Simulation summary

We ran BLYP on C substituting for Cl in La5Sn3Cl (P63/mcm) (1 in 4) and found that its N(E) within ~0.4 eV of EF is 0.784 states/eV per atom.
When a neutral iridium vacancy in orthorhombic WMoRu4Ir2 (Amm2, #38) (32-atom cell) is calculated with PBEsol, the N(E) within ~0.4 eV of EF is 0.781 states/eV per atom.
We ran HSE06 on hexagonal Hf4GePN2 (P-6m2, #187) and found that its N(E) within ~0.4 eV of EF is 0.270 states/eV per atom.
When MnAgIn2Te4 (I-42m) is calculated with PBEsol, the N(E) within ~0.4 eV of EF is 0.317 states/eV per atom, the near-EF spin polarization is -64.10 % and the maximum site-projected spin moment is 3.914 μB.
We ran LAK on Hf3Si2 (P4/mbm) and found that its N(E) within ~0.4 eV of EF is 0.578 states/eV per atom.
When Hf2Nb2SeS3Te4 (P1) is calculated with LDA (remark: doubtful: the average over energy may be far from the value at the Fermi level itself, and can even change the other way), the N(E) within ~0.4 eV of EF is 0.493 states/eV per atom.
We ran PBEsol on a neutral aluminum vacancy (next to 9 Al and 3 Ni) in monoclinic NiCuAl2 (Cm, #8) (36-atom cell) and found that its N(E) within ~0.4 eV of EF is 0.553 states/eV per atom.
We ran LAK on tetragonal Nb5WGa2 (P-4m2, #115) and found that its N(E) within ~0.4 eV of EF is 1.011 states/eV per atom.
When cubic CoSn (Pm-3m, #221) is calculated with PBEsol, the N(E) within ~0.4 eV of EF is 0.770 states/eV per atom, the near-EF spin polarization is -41.30 %, the maximum site-projected spin moment is 0.620 μB, the MCA energy (positive for easy-axis anisotropy) is 0.000 meV/atom, the uniaxial magnetocrystalline anisotropy constant Ku (positive for easy axis) is 0.000 MJ/m³ and the element-resolved orbital moment for the most magnetic element is 0.045 μB.
We ran vdW-DF-cx on a neutral Mg vacancy (next to 12 Mg) in Mg7Al (I4/mmm) (40-atom cell) and found that its N(E) within ~0.4 eV of EF is 0.453 states/eV per atom.
When a neutral sulfur vacancy (site 5 of 6) in triclinic Ta3WS6Te2 (P1, #1) (24-atom cell) is calculated with MS-PBEl, the N(E) within ~0.4 eV of EF is 0.511 states/eV per atom.
We ran MS-B86bl on a neutral selenium vacancy (site 1 of 3) in trigonal TiPtSe3Te (P3m1, #156) (24-atom cell) (remark: doubtful: the average over energy may be far from the value at the Fermi level itself, and can even change the other way) and found that its N(E) within ~0.4 eV of EF is 0.480 states/eV per atom.
We ran AM05 on a neutral palladium vacancy (site 3 of 7) in orthorhombic Pd14CuBi (Amm2, #38) (32-atom cell) and found that its N(E) within ~0.4 eV of EF is 1.343 states/eV per atom.
We ran PBEsol on a copper dopant on a manganese site in orthorhombic MnFeCo3Ni3 (Pmmm, #47) (1 in 4) (remark: doubtful: it relaxed to a cell whose proportions differ from the given one's by over 8%) and found that its N(E) within ~0.4 eV of EF is 1.212 states/eV per atom, its near-EF spin polarization is -18.95 %, its M_tot per cell is 41.62 μB and its maximum site-projected spin moment is 2.691 μB.
When W substituting for Si in Y5Si3 (P63/mcm) (1 in 12) is calculated with r2SCAN+SOC, the N(E) within ~0.4 eV of EF is 0.604 states/eV per atom.
When Zn2GePbAs4 (Fmm2) is calculated with HSE06, the N(E) within ~0.4 eV of EF is 0.052 states/eV per atom.